- BaPbHgO2Br2 (Cm), (010) surface, slab thickness = 4.1 Å: r2SCAN+rVV10 surface energy per unit area 0.4 J m⁻²
- Al4Co4Ni4CuAg3 (Immm): MACE-MPA-0 (machine-learned potential) S-wave velocity of the polycrystalline material 2.775 km/s, θD^el 395.9 K
- MgLaCuAsP (Cm): AM05 (remark: doubtful: it includes the strain energy of another functional's geometry) ΔEf -0.8 eV/atom
- La2Rh2Bi (P4/mbm): hybrid DFT (HSE06) (remark: doubtful: it includes the strain energy of another functional's geometry) ΔEf -0.9 eV/atom
- SrSiAs2 (I-42d), (110) surface, slab thickness = 10.1 Å: hybrid DFT (HSE06) conduction band minimum below the vacuum level 2.7 eV
- Ti3NbGe5Si3 (P2), Cu at the Ge position (next to 4 Ge, 1 Nb, 5 Si and 4 Ti), 1 out of 15: DFT (r2SCAN) density of states within about 0.4 eV of the Fermi energy 0.362 states/eV per atom
- Al7P4As3 (Cm), neutral As-on-Al antisite (site 2 of 7), 42-atom cell: hybrid DFT (HSE06) calculated largest spacing between adjacent energy levels near the Fermi level 0.893 eV, calculated ε(lowest unoccupied) − ε(highest occupied) 0.765 eV
- Ca5Zn4Ga (P4/mmm): r2SCAN+SOC (remark: doubtful: it includes the strain energy of another functional's geometry) ΔEf -0.3 eV/atom